Computed values

At the r2SCAN level, orthorhombic Ge$_{2}$LaPt (Immm) shows a permittivity at 633 nm (ε1) of 5.2 and a permittivity at 633 nm (ε2) of 17. At the r2SCAN+rVV10 shifted to the HSE06 gap level, monoclinic Er$_{2}$K$_{3}$LaS$_{6}$ (C2/m) shows a refractive index at long wavelengths of 2.15, an electronic permittivity of 4.61, a refractive index at 589 nm of 2.24, a birefringence at long wavelengths of 0.104, a birefringence at 589 nm of 0.130 and a Abbe number of 16. According to r2SCAN+rVV10, monoclinic AsLa$_{4}$SSb$_{2}$ (P2/m) has an elastic constant (C46) of 19.4 GPa. According to r2SCAN+rVV10, monoclinic Na$_{3}$Pu$_{2}$SbTe$_{6}$ (C2/m) has an electrons per atom (filled shells, Te 5s) of 1.7, a band centre from the valence band top (filled shells, Te 5s) of -10.40 eV, an electrons per atom (filled shells, Te 5p) of 4.6 and a band centre from the valence band top (filled shells, Te 5p) of -1.87 eV. At the r2SCAN level, NbMoIr6 (P-6m2) shows a states at Fermi level with spin-orbit coupling of 0.46 per eV per atom. At the r2SCAN level, hexagonal Cu$_{3}$Nb$_{2}$Zn (P6$_{3}$/mmc) shows a bulk modulus of 173 GPa. According to r2SCAN+rVV10 shifted to the HSE06 gap, tetragonal BrHRa (P4/nmm) has an onset of direct absorption at 1 per μm of 4.95 eV, a calculated onset above band gap of 0.60 eV, an onset of direct absorption at 10 per μm of 5.74 eV, a direct absorption at 589 nm of 0.00 per μm and an efficiency of an ideal solar cell 0.5 μm thick by direct absorption of 0.0 %. According to r2SCAN, rhombohedral Ba$_{3}$O$_{9}$Y$_{4}$ (R32) has an elastic constant (C11) of 191 GPa, an elastic constant (C12) of 85.6 GPa, an elastic constant (C13) of 56.7 GPa, an elastic constant (C33) of 211 GPa, an elastic constant (C44) of 38.8 GPa and an elastic constant (C14) of -3.3 GPa. According to r2SCAN, hexagonal Co$_{12}$Hf$_{2}$Si$_{7}$ (P$\bar{6}$) has a states at the Fermi level per eV per atom of its element (Hf 5d) of 0.62, a states at the Fermi level per eV per atom of its element (Co 3d) of 0.67 and a states at the Fermi level per eV per atom of its element (Si 3p) of 0.18. At the r2SCAN level, MoFe3 (Fm-3m) shows a magnetisation of 1.55 T and a spin polarisation at Fermi level of 40 %. At the r2SCAN level, monoclinic ClF$_{2}$Li$_{6}$N (C2/m) shows an electron effective mass of 0.54 electron masses. At the r2SCAN level, rhombohedral As$_{3}$NaZn$_{4}$ (R$\bar{3}$m) shows an elastic constant (C11) of 124 GPa, an elastic constant (C12) of 40.3 GPa, an elastic constant (C13) of 20.1 GPa, an elastic constant (C33) of 65.2 GPa, an elastic constant (C44) of 20.2 GPa and an elastic constant (C14) of 3.0 GPa. According to r2SCAN+U, cubic Cu$_{3}$Fe$_{4}$GdO$_{12}$ (Im$\bar{3}$) has a field gradient's asymmetry (Fe) of 0.00, a field gradient Vzz (O) of 8.29 ×10²¹ V/m², a field gradient's asymmetry (O) of 0.97, a quadrupole coupling size (O) of 5.13 MHz and a highest NQR line (O) of 1.36 MHz. According to r2SCAN, monoclinic BaGe$_{2}$O$_{7}$Zr (C2) has a mean Bader charge (Ba) of 1.63 e, a mean Bader charge (Zr) of 2.74 e, a mean Bader charge (Ge) of 2.48 e and a mean Bader charge (O) of -1.33 e. At the r2SCAN level, hexagonal Al$_{2}$Cu$_{3}$Zr$_{3}$ (P6$_{3}$/mcm) shows a formation energy of -0.3 eV per atom. At the r2SCAN level, tetragonal BaBiO$_{4}$Rb (I4mm) shows an electrons per atom (filled shells, Rb 4p) of 6.0, a band centre from the valence band top (filled shells, Rb 4p) of -8.83 eV, an electrons per atom (filled shells, Ba 5p) of 5.9, a band centre from the valence band top (filled shells, Ba 5p) of -10.58 eV, an electrons per atom (filled shells, Bi 6s) of 1.0 and a band centre from the valence band top (filled shells, Bi 6s) of -8.35 eV.